Computed values

Task: estimate the LAK on r2SCAN geometries result for an H atom (neighbours Zn at 1.80 Å (which has 4 O); nearest O at 2.31 and 2.42 Å) with the most spin in its sphere at interstitial H (charge 0; as H on metal; nearest metals Zn at 1.8 Å, Ga at 2.5 Å, Ga at 2.6 Å, Ga at 2.8 Å and Zn at 2.9 Å) in a-InGaZnO4 (remark: a learned potential made the glass; the structure isn't a minimum in HSE06; this form is never the stable one in HSE06).
Answer: Ns↑ − Ns↓ in the atom's PAW sphere 0.280 electrons